Computed values

[r2SCAN+rVV10] LiBr2 (space group I4/mmm): mean atomic volume = 27.7 Å³/atom
[r2SCAN+rVV10] TaGe2 (space group Pnma), element: Ta: electric field gradient Vzz at the Ta site = -13.13 10²¹ V/m², asymmetry parameter of the electric field gradient at the tantalum site = 0.17, nuclear quadrupole coupling constant of tantalum-181 = 1006.13 MHz, ¹⁸¹Ta NQR transition frequency ν(±5/2 ↔ ±7/2) = 214.97 MHz
[DFT-r2SCAN] KGaSi (space group P63/mmc, #194): mean atomic volume = 27.0 Å³/atom
[r2SCAN+D4] LiGe2BrCl2 (space group P-3m1, #164): mean atomic volume = 26.9 Å³/atom